Calculated properties

r2SCANh predicts that tetragonal Cs₄KCuO₂S in P4/mmm has a computed energy band gap of 1.91 eV.

DFT-HSE06 gives trigonal ZrSiC₂ in P3m1 (-2.4% isotropic strain within the (0001) plane) a computed energy band gap of 1.00 eV.

DFT-PBEsol predicts that trigonal Pb₃Sn₃S₄Se₂ in P3m1 (uniaxial strain ∥ [0001]: +2%) has a computed energy band gap of 0.00 eV.

DFT-HSE06 gives monoclinic ScGaAu₂O₆ in P2/m a computed energy band gap of 2.59 eV.